Simulation summary

- orthorhombic vanadium oxymonochloride (space group Pmmn): DFT-r2SCAN electronic DOS in a window of about ±0.4 eV centered on the Fermi energy 0.269 states/eV per atom, spin polarisation in the vicinity of the Fermi level 100 %, max. atomic spin moment ms 1.858 μ_B [observed: ordered moment = 1.48 μB (orthorhombic, for V, 4 K)]
- β-GaAlO3 (space group C2/m), (001) surface, 22.4 Å film: PBE+D4 (remark: doubtful: it includes the strain energy of another functional's geometry) surface energy per unit area 2.37 J/m²
- orthorhombic Cd3S2Se (space group Imm2), tellurium incorporated on the sulfur sublattice, sublattice concentration 1/10: mBJ calculated largest Eg near the Fermi energy 2.176 eV, calculated HOMO-LUMO energy gap ΔEHL 2.176 eV
- tetragonal elemental silicon (space group P4_32_12): DFT-PBE calculated band gap Eg 1.33 eV [observed: Si (α): band gap = 1.1 eV]
- rhombohedral Co3CrO8 (space group R-3m), 2D sheet, layer number N = 1: DFT (LDA) work function Φ 7.83 eV
- tetragonal nickel cobalt sulphide (space group I4_1/amd), magnesium incorporated on the cobalt sublattice, sublattice concentration 1/8: DFT-r2SCAN substitution energy E_sub -0.10 eV
- NiPdMn2 (space group I4/mmm): PET-OMat-S (machine-learned potential) (remark: not the ground state; doubtful: the cell and its end members may not have kept one structure) ΔH_mix relative to NiMn (Pm-3m) and PdMn (Pm-3m) 50.59 meV/atom
- L10-ordered GaMn: DFT-PBE formation enthalpy -0.13 eV/atom
- tetragonal CuTh2(1 0 1) slab (space group I4/mcm), slab thickness = 8.9 Å: r2SCAN+D3(BJ) electronic DOS in a window of about ±0.2 eV centered on the Fermi energy 1.213 states/eV per atom
- Ag3PdZn4 (space group R-3m): DFT-PBE mean atomic volume 15.9 Å3/atom
- rhombohedral CdMgO6Sn2 (space group R3), copper incorporated on the magnesium sublattice, sublattice concentration 1/4: DFT-PBE net spin magnetic moment per cell 0.996 μ_B, max. atomic spin moment ms 0.618 μ_B
- rock-salt barium monosulfide, nitrogen incorporated on the sulfur sublattice, N doping level: 6.25%: DFT-PBE (remark: doubtful) max. atomic spin moment ms 0.846 μ_B
- monoclinic Ge5Si3Sn2 (space group Cm), gallium incorporated on the silicon sublattice (site 2 of 3), sublattice concentration 1/9: DFT-PBE (remark: doubtful) substitution energy E_sub -0.21 eV
- trigonal S2SnTe2Ti (space group P3m1), bismuth incorporated on the tin sublattice, sublattice concentration 1/4: PBE+D3(BJ) electronic DOS in a window of about ±0.4 eV centered on the Fermi energy 0.485 states/eV per atom
- orthorhombic AgIrSi2 (space group Pmn2_1): DFT-PBEsol electronic DOS in a window of about ±0.4 eV centered on the Fermi energy 0.346 states/eV per atom
- monoclinic AsP3S12Zr2 (space group Pm): DFT-PBE incompressibility 19 GPa
- monoclinic Al2As3Ga4P2Sb (space group Cm): DFT-PBEsol effective mass of electrons 0.12 mₑ
- Na4CrSO8 (space group Amm2): DFT-r2SCAN directionally averaged hole effective mass (harmonic mean) 3.821 mₑ
- BaZn2P2 (space group I4/mmm), As substituting for P, 1 in 10: DFT-PBEsol electronic DOS in a window of about ±0.4 eV centered on the Fermi energy 0.092 states/eV per atom
- rhombohedral GeSSeSn (space group R3m): HSE06@PBE calculated minimum direct energy gap 0.288 eV
- trigonal HfSSe (space group P3m1), neutral vacancy on the sulfur sublattice, 27-atom supercell at +1.5% equibiaxial strain parallel to (0001), pure elements as reservoirs: DFT (LDA) (remark: doubtful: it includes the strain energy of another functional's geometry) E_form 3.80 eV
- monoclinic Bi3SbTe6 (space group Pm), 2D sheet, 2-layer slab: PBEsol+D3(BJ) E_vac − E_CBM 4.47 eV
- orthorhombic MgPbS2(0 1 0) slab (space group Pmmn), slab thickness = 8.5 Å: DFT-r2SCAN surface energy per unit area 0.27 J/m²
- hexagonal C2NbV(11-20) slab (space group P-6m2), slab thickness = 5.9 Å: PET-OMat-S (machine-learned potential) surface energy per unit area 2.34 J/m²